Computed values

Crystal	Symmetry	Theory	Result	experimental value
Br4K2O2Os	#139	PBE	volumetric mass density 3.89 g/cm3; energy relative to competing phases 8 meV/atom; E_coh 3.56 eV/atom	-
LiVF3	R32	r2SCAN	volumetric mass density 3.60 g/cm3; energy relative to competing phases 32 meV/atom; E_coh 4.84 eV/atom	-
F6ReV	#148	PBE	volumetric mass density 4.83 g/cm3; energy relative to competing phases 153 meV/atom; E_coh 4.77 eV/atom	-
FrFeF6	R-3	r2SCAN+U	volumetric mass density 4.67 g/cm3; energy relative to competing phases -74 meV/atom	-
Li2ScTl	Fm-3m	r2SCAN	volumetric mass density 6.14 g/cm3; energy relative to competing phases 30 meV/atom; E_coh 2.57 eV/atom; electronic DOS g(EF) 0.22 per eV per atom	-
BeFe4P	#164	r2SCAN	volumetric mass density 6.96 g/cm3; E_coh 4.35 eV/atom	-
PbSe	#141	r2SCAN+rVV10	volumetric mass density 8.35 g/cm3; energy relative to competing phases 36 meV/atom; E_coh 3.54 eV/atom	PbSe (Fm-3m): density = 8.15 g/cm³ (300 K), cohesive energy = 523 kJ/mol (heats of formation)
GaO6Sr2Ta	#87	r2SCAN	volumetric mass density 7.07 g/cm3; E_coh 6.19 eV/atom	-